First-principles data

- m-HfO₂, V_O–W_Hf, O site surrounded by 3 Hf atoms averaging 2.08 Å away, m_tot(q = -1) = 3 μB, m_tot(q = -2) = 2 μB: DFT-r2SCAN (remark: the spin is unsure; the host also self-traps holes; such energies were too low in their lab check) vertical luminescence energy for valence-band hole capture, initial defect charge -2 3.11 eV